Calculated properties

Mn8FeGe (P4/n, tetragonal); r2SCAN; mass density 6.73 g/cc; cohesive energy of the solid 3.47 eV per atom; density of states at the Fermi level 0.56 per eV per atom
ZrBe2Si2 (P-3m1, trigonal), NSP calculation; r2SCAN; mass density 3.73 g/cc; cohesive energy of the solid 4.78 eV per atom; density of states at the Fermi level 0.18 per eV per atom
Fe4H (I-42m); r2SCAN; mass density 7.63 g/cc; decomposition energy ΔE_d (compound minus competing phases) 24 meV per atom; cohesive energy of the solid 4.18 eV per atom; density of states at the Fermi level 0.41 per eV per atom
Tl2AgSbS4 (C2/c); r2SCAN+rVV10; mass density 5.90 g/cc; decomposition energy ΔE_d (compound minus competing phases) 65 meV per atom; cohesive energy of the solid 3.13 eV per atom
KLi4BaSb3 (P4/mmm); r2SCAN+rVV10; mass density 4.16 g/cc; decomposition energy ΔE_d (compound minus competing phases) 58 meV per atom; cohesive energy of the solid 2.79 eV per atom
Sr2CrTaO6 (I4/m, tetragonal); r2SCAN; mass density 6.84 g/cc; decomposition energy ΔE_d (compound minus competing phases) -72 meV per atom; cohesive energy of the solid 6.37 eV per atom
LaYCu6S8 (Cm, monoclinic); r2SCAN; mass density 4.77 g/cc; decomposition energy ΔE_d (compound minus competing phases) 302 meV per atom; cohesive energy of the solid 4.11 eV per atom
NiCuAl3 (P3m1, trigonal); r2SCAN; mass density 4.82 g/cc; decomposition energy ΔE_d (compound minus competing phases) -26 meV per atom; cohesive energy of the solid 4.32 eV per atom; density of states at the Fermi level 0.19 per eV per atom